r2SCAN+U+rVV10 run on tungsten molybdenum oxide WMoO6 in #2, (1-10) surface finished: specific surface energy = 0.7 J/m2